Simulation summary

Formula; Case; Theory; Remark; Hf-177 isotropic HFCC [MHz]; Axial part (A∥ − A_iso)/2 of the ¹⁷⁷Hf hyperfine tensor [MHz]
baddeleyite-type hafnia; (Al_Hf–S_O) defect complex, charge 0, spin 1/2, on the O site with 3 Hf at a mean 2.08 Å, about C1 symmetry, nucleus: Hf with 7 O at 2.04 to 2.27 Å, 3.53 Å from the atom with the most spin; hybrid DFT (HSE06); "this charge is never the stable one; the isotropic part lacks core polarization"; -8.98; 0.43